LDA run on beta-ZrNCl, sheet, 2-layer stack finished: EA = 5.05 eV
MACE-MPA-0+D3(BJ) (machine-learned potential) run on CaCl2-type SiO2 (space group Pnnm), neutral H interstitial, under +0.8% of biaxial strain in the (100) plane, 24-atom cell, O-rich finished: ΔEf = 1.64 eV
PBEsol run on Ta3Hf2C5 (space group Cm) finished: heat of formation = -0.22 eV per atom
PET-OMAD-S (machine-learned potential) run on MgCdAsCl (space group P3m1) finished: mean atomic volume = 27.6 Å³ per atom
PBE+D3(BJ) run on In2SeS (space group R3m) finished: mean atomic volume = 27.4 Å³ per atom
PBEsol run on Al5In2GaAs8 (space group I-4m2) finished: directionally averaged hole effective mass (harmonic mean) = 0.167 m₀, energy relative to the composition-weighted average of InGa3As4 and Al3InAs4 in their P-43m forms = 1.081 meV per atom
LDA run on YScAlN3 (space group P3m1), (11-20)-oriented surface, 9.5 Å thick finished: calculated band gap Eg = 0.86 eV
PBE+D2 run on Cu4Al (space group R-3m), (0001)-oriented surface, 10.4 Å thick finished: calculated band gap Eg = 0.00 eV
optB88-vdW run on Nb, (111)-oriented surface, 12.3 Å thick (remark: doubtful: it includes the strain energy of another functional's geometry) finished: surface energy per unit area = 2.51 J/m²; vs experiment: Nb (Im-3m): mean surface energy 2.21 J/m² (at melting point, in vacuum, zero creep)
LDA run on Hf3S5Te (space group R3), sheet, 1 layer finished: EA = 5.26 eV
PBEsol run on InAlSb2 (space group P3m1), neutral Al-on-Sb antisite (Al_Sb) (next to 1 Al and 3 In), 36-atom cell, μi = μi(pure element) (remark: doubtful) finished: ΔEf = 1.58 eV
PBEsol run on K3B2Nb3O12 (space group P31m), Ba substituting for K, 1 in 6 (remark: doubtful: two programs disagree under PBEsol) finished: calculated widest gap in the density of states around EF = 2.306 eV
PBEsol run on TiVO4 (space group P-42_1m), neutral vanadium vacancy (Vac_V), 24-site supercell (remark: doubtful) finished: average DOS within approximately ±0.4 eV of the Fermi level = 0.198 states/eV per atom
PBEsol run on CsSbWO6 (space group Imma) finished: lattice parameter a = 7.243 Å, lattice parameter b = 7.316 Å, cell parameter along the c axis = 10.37 Å, D_calc = 6.461 g/cm3, mean nearest-neighbour (NN) spacing = 2.050 Å, average distance from Sb to its 6 nearest neighbors = 1.982 Å
MACE-MPA-0 (machine-learned potential) run on NbMo (space group P2/m) finished: lowest ω_opt(Γ) (< 0 if imaginary) = 120.3 1/cm
r2SCAN+rVV10 run on PtPdGeSi (space group P2_1/m), Ga substituting for Ge (Ga_Ge), 1 out of 8 finished: average DOS within approximately ±0.4 eV of the Fermi level = 0.243 states/eV per atom